Computed values

Task: estimate the DFT-PBEsol result for a (0 1 0)-oriented monoclinic Cu2HfS4Tl2 surface (C2/m) (5.6 Å thick film).
Answer: electron affinity 3.5 eV

Task: estimate the DFT-r2SCAN result for a (0 1 0)-oriented monoclinic ordered GaP0.6As0.4 surface (Cm) (5.9 Å thick film).
Answer: electron affinity 4.9 eV

Q: What does HSEsol give for a (0 0 1)-oriented monoclinic Cl4Cs2O2Pu surface (C2/m) (11.8 Å thick film)?
A: The electron affinity is 4.8 eV.

Task: estimate the DFT-PBEsol result for a (110) slab of C2Mg (with a thickness of about 14 Å).
Answer: electron affinity 4.2 eV

Task: estimate the r2SCAN+D3(BJ) result for a 2D slab of rhombohedral HNbS2 (R3m) (thickness of 3 layers) (remark: doubtful).
Answer: electron affinity 4.4 eV

Task: estimate the HLE16 result for a 2D slab of α-Cl2Mg (thickness of 4 layers).
Answer: electron affinity 2.6 eV

Q: What does TM give for a neutral Te-on-Zr antisite in a sheet of ZrTeS4 (36-atom cell)?
A: The electron affinity is 4.7 eV.

Q: What does optB88-vdW give for a 2D slab of rhombohedral MnO8Pt3 (R-3m) (thickness of 2 layers) (remark: not the ground state)?
A: The electron affinity is 6.3 eV.

Q: What does HSE06+D3 give for a 2D slab of trigonal Al2Mg2S3Te2 (P-3m1) (thickness of 2 layers)?
A: The electron affinity is 2.7 eV.

Q: What does HISS give for a neutral missing Mn atom (v_{Mn}) in a sheet of Mn2S6Ti (27-atom simulation cell) (remark: doubtful)?
A: The electron affinity is 5.9 eV.

Q: What does mBEEF give for a (1 0 0)-oriented tetragonal H2Sr2Te surface (I4/mmm) (8.2 Å thick film)?
A: The electron affinity is 1.8 eV.

Q: What does DFT-r2SCAN give for a (110) slab of Al2Se3 (~7 Å thick, outermost Se replaced by Te)?
A: The electron affinity is 3.6 eV.

Q: What does DFT-PBEsol give for the (11-20) surface of Ge9C (R3m) (3.9 Å film)?
A: The electron affinity is 4.4 eV.

Task: estimate the DFT-PBEsol result for a (1 0 0)-oriented orthorhombic Pb2S3Sn surface (Immm) (8.3 Å thick film).
Answer: electron affinity 3.5 eV

Task: estimate the HISS+SOC result for the (110) surface of SbPS4 (C2221) (5.4 Å film).
Answer: electron affinity 3.4 eV

Task: estimate the DFT-PBEsol result for substitutional Te on the Se site (Te_{Se}) in a sheet of MgPSe3 (site fraction 1/24).
Answer: electron affinity 3.9 eV

Q: What does HISS give for a (0 1 0)-oriented monoclinic MgPb3S3Se surface (Cm) (6.1 Å thick film)?
A: The electron affinity is 3.9 eV.

Task: estimate the DFT-r2SCAN result for a (11-20)-oriented trigonal S2TeZn3 surface (P3m1) (4.0 Å thick film).
Answer: electron affinity 2.9 eV

Q: What does BEEF-vdW give for a (0 1 0)-oriented monoclinic BrLiO2Po surface (P2_1/m) (6.1 Å thick film)?
A: The electron affinity is 3.5 eV.

Task: estimate the DFT-r2SCAN result for a (1 0 0)-oriented orthorhombic CdTe3Zn2 surface (Cmc2_1) (6.6 Å thick film).
Answer: electron affinity 3.4 eV

Task: estimate the DFT-PBEsol result for the (001) surface of Na2ThAg2Se4 (C2/m) (6.9 Å film).
Answer: electron affinity 2.4 eV

Q: What does DFT-PBEsol give for a (0 1 0)-oriented monoclinic BrCsF2Sn surface (Cm) (7.1 Å thick film)?
A: The electron affinity is 2.5 eV.

Q: What does DFT-r2SCAN give for a (1 0 0)-oriented tetragonal KO4Rb2Tc surface (I-4) (12.7 Å thick film)?
A: The electron affinity is 2.3 eV.

Task: estimate the DFT-HSE06 result for a (0 0 1)-oriented cubic Cr4S8Sn surface (F-43m) (10.0 Å thick film).
Answer: electron affinity 5.3 eV

Task: estimate the MS1 result for the (010) surface of MgZn3SSe3 (Cm) (10.0 Å film).
Answer: electron affinity 3.4 eV

Q: What does DFT-HSE06 give for a (0 0 1)-oriented monoclinic AgSrTe3V surface (P2_1/m) (9.4 Å thick film) (remark: doubtful)?
A: The electron affinity is 4.7 eV.

Task: estimate the DFT-HSE06 result for a (1 1 0)-oriented triclinic BCdLiO3 surface (P-1) (13.1 Å thick film).
Answer: electron affinity 2.2 eV

Task: estimate the HISS+SOC result for a (11-20)-oriented rhombohedral ordered Mg0.25Hg0.75S0.75Se0.25 surface (R3m) (6.3 Å thick film).
Answer: electron affinity 4.0 eV

Task: estimate the DFT-PBEsol result for a (1 0 0)-oriented tetragonal ordered CdSe0.5Te0.5 surface (P4/nmm) (4.2 Å thick film).
Answer: electron affinity 4.1 eV

Task: estimate the DFT-r2SCAN result for a (1 0 0)-oriented orthorhombic FeO4S surface (Pmn2_1) (5.9 Å thick film) (remark: not the ground state).
Answer: electron affinity 4.1 eV

Q: What does HSE06+D3 give for a 2D slab of trigonal Hf2Se6Ti (P-31m) (thickness of 2 layers)?
A: The electron affinity is 5.1 eV.

Task: estimate the r2SCAN+rVV10 result for a (0 0 1)-oriented Gd2S3-type O3Y2 surface (6.4 Å thick film).
Answer: electron affinity 3.6 eV
As measured, O3Y2 (Ia-3) has an electron affinity of 1.84 eV.